Calculated properties

Task: estimate the optPBE-vdW result for a neutral vacant Ge site (site 3 of 3) in ordered Sn0.4Ge0.6Se0.2Te0.8 (space group Cm, #8) (30 atoms per supercell, pure elements as reference) (remark: doubtful: it includes the strain energy of another functional's geometry).
Answer: formation energy 0.30 eV

Task: estimate the HISS result for the (010) surface of Cu2GeO3 (space group Cc, #9) (15.9 Å thick film) (remark: doubtful: the cells may differ in a second way, such as a distortion that only some of them made, so their differences needn't come from the stated change).
Answer: theoretical direct gap Eg,dir 2.332 eV

Task: estimate the HSE12s result for the (001) surface of Ba2TaN3 (space group C2/c, #15) (6.6 Å thick film).
Answer: E_vac − E_CBM 1.46 eV

Task: estimate the MACE-MPA-0+D3(BJ) (machine-learned potential) result for ordered SrTa0.5Nb0.5NO2 (space group I4, #79).
Answer: mean atomic volume 13.3 Å3/atom

Q: What does HSE06 give for the (001) surface of Sc5Si2Te2 (space group Cmce, #64) (10.8 Å thick film) (remark: doubtful: it includes the strain energy of another functional's geometry)?
A: The specific surface energy is 1.14 J/m^2.

Q: What does LDA (VWN) give for a two-dimensional structure of Bi2PoSe2 (space group R3m, #160) (1-layer)?
A: The theoretical energy band gap is 0.70 eV.

Q: What does HISS+SOC give for the (100) surface of ScTaCo2Bi2 (space group Pmn21, #31) (4.3 Å thick film)?
A: The E_vac − E_CBM is 3.62 eV.

Q: What does HSE06 give for the (100) surface of Ni4Au2Sn7 (space group C2/m, #12) (13.2 Å thick film) (remark: doubtful)?
A: The work function Φ is 4.55 eV.

Q: What does HSE06 give for a neutral Ni-on-Ir antisite in IrRh2NiAl4 (space group R-3m) (32-atom cell, from the pure elements) (remark: doubtful: it includes the strain energy of another functional's geometry)?
A: The formation energy is 1.08 eV.

Task: estimate the r²SCAN result for the (100) surface of ordered Sc0.25In0.5Al0.25N (space group I-4, #82) (12.0 Å thick film).
Answer: ionisation energy 5.36 eV

Q: What does HSE06 give for HfTiVTa2C5 (space group Pm, #6)?
A: The theoretical energy band gap is 0.00 eV.

Q: What does PBEsol+SOC give for the (001) surface of Fe3Pt2Pd (space group P2/m, #10) (6.5 Å thick film)?
A: The work function Φ is 5.12 eV.

Q: What does HSEsol give for a (010) slab of BeZnS2 (~12 Å slab cut parallel to {10-10} of the hexagonal parent structure, with Se occupying the outermost S sites)?
A: The theoretical direct gap Eg,dir is 3.730 eV.

Q: What does vdW-DF3-opt2 give for a Sb-on-Ga substitution in rhombohedral perovskite LaGaO3 (1 of 6 replaced) (remark: doubtful: it includes the strain energy of another functional's geometry)?
A: The substitutional energy is 3.78 eV.

Task: estimate the rev-vdW-DF2 result for AsSe2 (space group C2/m, #12).
Answer: hole effective mass (harmonic mean over directions) 0.146 m_e

Q: What does PBEsol give for the (0001) surface of Ta3S4 (space group P63/m, #176) (6.6 Å thick film)?
A: The work function Φ is 4.31 eV.

Q: What does HSEsol give for Ca6Cu2PdAu3 (space group Cmmm, #65)?
A: The mean atomic volume is 22.7 Å3/atom.

Task: estimate the SOGGA result for a neutral O vacancy (site 3 of 4) in MgMnVP2O8F2 (space group P-1) (30-atom cell).
Answer: total magnetization of the cell 12 Bohr magnetons and maximum site-projected spin moment 4.159 Bohr magnetons

Task: estimate the PBEsol result for a neutral vacant Mo site in a sheet of WMo2O8 (33 atoms per supercell, pure elements as reference) (remark: doubtful: a missing or small moment may come from starting with too little spin, or none).
Answer: formation energy 8.62 eV

Q: What does PBEsol give for the (11-20) surface of LaTlSSe (space group R3m, #160) (6.4 Å thick film)?
A: The E_vac − E_CBM is 3.03 eV.

Task: estimate the HSE06 result for Ca substituting for Mg in Mg2AuAg (space group Fm-3m) (1 in 16) (remark: doubtful: it includes the strain energy of another functional's geometry).
Answer: substitutional energy 0.30 eV

Q: What does PBEsol give for neutral antisite Nb on the Bi sublattice in Ba2BiNbO6 (space group I4/m, #87) (40 atoms per supercell, pure elements as reference)?
A: The formation energy is -2.45 eV.

Q: What does r²SCAN give for neutral antisite Te on the Se sublattice (site 2 of 4) in a sheet of Hf2PtSe4Te2 (supercell of 27 atoms)?
A: The ionisation energy is 4.97 eV.

Q: What does LDA give for the (110) surface of Mg5NiZn4 (space group P4/mmm, #123) (9.0 Å thick film) (remark: doubtful: the cells may differ in a second way, such as a distortion that only some of them made, so their differences needn't come from the stated change)?
A: The work function Φ is 4.04 eV.